DFT results

compound & symmetry & system & functional & remark & result & measured \\
\hline
MoIrAl3 & Pm-3m & - & r²SCAN & - & formation energy -0.5 eV/atom & - \\
Nb3Mn3C & Fd-3m & no spin & r²SCAN & - & formation energy -0.1 eV/atom & - \\
Cs5Ag5ZnAs4 & P2/m & - & r²SCAN & - & calculated least direct gap 1.85 eV & - \\
hexagonal MnPd3 & P63/mmc, no. 194 & - & revTPSS & - & magnetic moment 0.0 μB/atom & - \\
monoclinic Sc2ZrO5 & P21/c, no. 14 & - & r²SCAN & - & volume 14 Å³/atom & - \\
Sb2SiSe5 & P21/m & - & r²SCAN+rVV10 & - & density 4.96 g/cm³; energy above competing phases 31 meV/atom; cohesive energy 3.33 eV/atom & - \\
monoclinic CaMnZnP2 & P2/m, no. 10 & - & r²SCAN & - & magnetic moment 0.0 μB/atom & - \\
tetragonal GeB2Se5 & I41/a, no. 88 & - & r²SCAN+rVV10 & - & magnetic moment 0.0 μB/atom & - \\
GdNbSiN4 & C2/c & - & r²SCAN & - & magnetic moment 0.0 μB/atom & - \\
LiFe(SO4)F & P-1 & - & r²SCAN+U & - & magnetic moment 0.0 μB/atom & - \\
orthorhombic Mg2TiNbO5N & Pbca, no. 61 & - & r²SCAN & - & magnetic moment 0.0 μB/atom & - \\
Sc2SbAs & R-3m & - & r²SCAN & - & bulk modulus 80 GPa & - \\
AgZn2InSe4 & I-4 & light: sun, lifetime: 1, gap: own, bands: semilocal, shift: 0.58 & AMSET (on r²SCAN's bands) & with an input set by hand & mobility of electrons in the cell 694.2 cm²/(V s); mobility of holes in the cell 41.6 cm²/(V s) & - \\
HfFe4As2 & P42/mnm & - & r²SCAN & - & density 9.42 g/cm³; cohesive energy 4.67 eV/atom; states at Fermi level 0.586 per eV per atom & - \\
cubic cobalt orthosilicate (Co2SiO4) & Fd-3m, no. 227 & - & r²SCAN+U & the magnetic order is undecided & largest atomic moment 2.62 μB; magnetisation 1.03 T; lead of parallel spins over the best other order 0.0 meV per magnetic atom & Co2SiO4 (Pnma): ordered moment = 3.35 μB (single crystal, for Co, 2.5 K, Co2 (4c) site, neutron diffraction) \\
rhombohedral Ni2C & R-3m, no. 166 & - & r²SCAN & the magnetic order is undecided & largest atomic moment 0.86 μB; magnetisation 0.57 T; size of the spin polarisation at Fermi level 74 %; lead of parallel spins over the best other order 0.0 meV per magnetic atom & - \\
trigonal Y2PtSe5 & P-3, no. 147 & - & r²SCAN+rVV10 & - & volume 26 Å³/atom & - \\
tetragonal Ti2RuCu2 & I4/mmm, no. 139 & (112) slab & LDA & - & work function 4.2 eV & - \\
orthorhombic MoMn2C & Cmcm, no. 63 & - & PBEsol & - & formation energy -0.1 eV/atom & - \\
cubic Fe7Si & Pm-3, no. 200 & double counting: fixed, bands: pbesol, kelvin: 600 & PBEsol+DMFT at 600 K with a fixed double counting, paramagnetic & - & paramagnet's gap by DMFT 0.0 eV; mass enhancement by DMFT 3.69; electronic heat capacity coefficient γ by DMFT, per formula unit 208.3 mJ/(mol K²); paramagnet's largest lasting local moment along one axis by DMFT 1.56 μB; largest instantaneous local moment along one axis by DMFT 2.26 μB & - \\
monoclinic LiMn2Pd3 & P2/m, no. 10 & - & r²SCAN & - & density 8.39 g/cm³; energy above competing phases 0 meV/atom; cohesive energy 3.89 eV/atom; states at Fermi level 0.24 per eV per atom & - \\
monoclinic HfP2Se7 & C2/c, no. 15 & - & r²SCAN+rVV10 & - & magnetic moment 0.0 μB/atom & - \\
monoclinic SrCrCoPdP3 & P21/m, no. 11 & - & r²SCAN & - & formation energy -0.6 eV/atom & - \\
Mn2CrSbS6 & I212121 & - & r²SCAN+rVV10 & - & largest atomic moment 4.01 μB; magnetisation 0.63 T; size of the spin polarisation at Fermi level 100 %; lead of parallel spins over the best other order 17.9 meV per magnetic atom & - \\